| formula | symmetry | system | theory | result |
|---|---|---|---|---|
| ordered Mg0.5Zn0.5Se(10-14) | R3m, rhombohedral | terminated by a half-occupied layer of MgZn over 2 Se | r2SCAN+rVV10 | mean surface energy γ 0.79 J/m2; position of filled surface states above the valence band edge 0.39 eV; directionally averaged mean tensile surface stress f 0.0 N/m |
| In3Ca8(0 1 0) | P-1, triclinic | terminated by a half-occupied layer of Ca over In and 2 Ca and, on the other side, terminated by a half-occupied layer of Ca over Ca2In | r2SCAN | mean surface energy γ 0.70 J/m2; directionally averaged mean tensile surface stress f 0.4 N/m |
| Cu2CoSn3S8 | R-3m | (01-12) surface, ending in half a plane of Cu over S and, on the other side, ending in half a plane of Cu over CoSnS4 | r2SCAN | mean surface energy γ 0.50 J/m2; directionally averaged mean tensile surface stress f 1.2 N/m |
| PuPt5 | P6/mmm | (0001) surface, ending in 3 Pt over PuPt2 and, on the other side, ending in PuPt2 over 3 Pt | r2SCAN | mean surface energy γ 1.88 J/m2; directionally averaged mean tensile surface stress f 2.5 N/m |